1. amorphous indium gallium oxide with an atomic In:Ga ratio of 3:1, O atom (bonded to 2 In and 1 Ga; to 3 In and 1 Ga without the defect; 3.71 Å from the defect) at an O vacancy with one H 3.2 Å away (charge -1; as H on metal; the missing O was bonded to 4 In; the metals nearest to the vacant site are In at 1.8 Å, In at 1.8 Å, In at 2.4 Å, In at 3.8 Å and In at 3.8 Å): LAK on r2SCAN geometries (remark: such values missed their lab check; a learned potential made the glass; metals trap two of the electrons, and in HSE06 such forms are almost never as stable as charge +1) electric quadrupole coupling constant C_Q of the O-17 nucleus -4.12 MHz
2. gas-phase ligand-exchange reaction SiBr4 + SiH2I2 → SiBr3I + SiH2BrI: r2SCAN-D4//ωB97X-D3(BJ) (remark: not checked against measurements) activation enthalpy at 298 K relative to the separated reactants on the singlet surface 168.1 kJ mol⁻¹
3. the gas-phase protolysis Al(CH3)ClF + HF → AlClF2 + CH4: PBE0-D3(BJ)//ωB97X-D3(BJ) (remark: the same calculation in ωB97M-V missed its lab check on activation energies) activation enthalpy at 298 K relative to the separated reactants on the singlet surface -26.6 kJ mol⁻¹
4. an N vacancy near the interface of SiO2 on the polar faces of Al0.25Ga0.75N, 0.7 Å into the Al0.25Ga0.75N from interface 2, the N face, (000-1), of Al0.25Ga0.75N against SiO2, at a site bonded to 1 Al + 2 Ga + 1 Si: TASK (remark: one site in one model; shallow levels aren't counted; the defect moves or rebonds away from this site; includes a wider rearrangement of the stack) stable charge state at the VBM of Al0.25Ga0.75N 3 e, stable charge state at the CBM of Al0.25Ga0.75N -1 e
5. Al1 N1, point defect Al(N), net spin 2 μB at charge 0 and 1 μB at charge -1: r2SCAN (remark: such values missed their lab check) Franck–Condon shift dFC in charge state 0, from the geometry of charge state -1 0.67 eV, Huang-Rhys parameter for charge state 0, from the relaxed geometry of charge state -1 13, energy of the effective phonon mode at charge 0, 1D configuration coordinate for the 0/-1 transition 41 meV, Franck–Condon shift dFC in charge state -1, from the geometry of charge state 0 0.66 eV, Huang-Rhys parameter for charge state -1, from the relaxed geometry of charge state 0 13, energy of the effective phonon mode at charge -1, 1D configuration coordinate for the 0/-1 transition 41 meV
6. α-cristobalite SiO2(101) with 4.9 single silanols per nm², Cu atom (in C5HCuF6O2; bonded to 2 O, and to O of the surface) of the adsorbed product of the step O-H* + Cu(hfac)2 → O-Cu(hfac)* + Hhfac, coverage 0.61 per nm²: HSE06 ΔSCF on r2SCAN+rVV10 geometries (remark: not checked against measurements; the product may have lower forms; less sure, as electrons probably drifted into a level that the hole pulls down; about the mean of a spin-split line; functionals disagree widely; less sure for a transition metal in a compound) core-level Cu 2p3/2 binding-energy shift (relative to Cu bonded to 2 O and 2 C in gaseous Cu(hfac)(vtms)) 0.75 eV
7. substitutional nitrogen impurity (N_O) in an amorphous oxide of In and Zn in the atomic ratio 5:1, at an O site originally bonded to In at 2.04 Å, In at 2.07 Å, In at 2.11 Å, Fermi level at the conduction band minimum, against ½N2 and ½O2: HSE06 (relaxed in HSE06) (remark: a learned potential made the glass; not checked against measurements, and a related check on crystals missed; one site in one model; includes a lasting rearrangement of the glass) charged-state formation energy (q = -1) 4.76 eV
8. ligand substitution in aqueous medium ([Hf(OH)4(H2O)2] + C5H9NO4 ⇄ [Hf(C5H7NO4)(OH)2(H2O)2] + 2 H2O), ligand, in any protonation state: L-glutamate: r2SCAN-D4/SMD//B3LYP-D4 with no outer waters (remark: not checked against measurements, and ωB97M-V/SMD's mean absolute error on binding constants is 9.3 log units) log_10 K (25 °C) 7.7
9. monoclinic ZrO2 (P2_1/c, #14), Al(Zr)-C(O), charge +2, spin 1/2, on the O site with 3 Zr at a mean 2.09 Å, about C1 symmetry, nucleus: Zr with 6 O at 2.02 to 2.29 Å and 1 C at 2.63 Å, 2.63 Å from the atom with the most spin: PBEsol on HSE06 geometries (remark: the isotropic part is numerically unsure by about 3 MHz; the isotropic part lacks core polarization) a_iso(⁹¹Zr) 4.93 MHz
10. subsurface chlorine occupying an interstitial position in Cu(100), 1.7 Cl atoms/nm², most stable site 2.15 to 4.3 Å deep: r2SCAN+rVV10 on rescaled rev-vdW-DF2 geometries (remark: the same calculation in rev-vdW-DF2 missed its lab check on pure metals; metastable, as a structure with a displaced host atom lies over 1 eV lower) Cl absorption energy relative to gas-phase HCl − ½ H2 (negative = exothermic) 4.79 eV, ΔE vs. Cl(ads) 6.30 eV
11. O-substituted 3C-SiC (F-43m) at a doping level of 3.0×10²¹ atoms/cm³ (6.25% of Si lattice positions), periodic array of neutral dopants, at the undoped r2SCAN lattice, site symmetry mm2, no spin-orbit coupling: LAK on r2SCAN geometries (remark: not checked against measurements) ΔEV on doping (host-core aligned) -0.022 eV, unfolded spectral weight of the valence band maximum 76 %, fraction of the valence band edge state on oxygen 7.0 %, spin splitting at the top of the valence band (E_minority − E_majority) 0.090 eV, change in CBM energy due to doping, with the host atom cores as reference 0.391 eV, Bloch character retained by the conduction band edge 83 %
12. 4H-SiC, Si(C)-Ti(Si), in its lowest form at each charge: r2SCAN (remark: not checked against measurements) (0/1-) CTL above the VBM 2.55 eV, rate of change with pressure of ET − EV for the (0/-1) level 7 meV/GPa, pressure coefficient of EC − ε(0/-1) -5 meV/GPa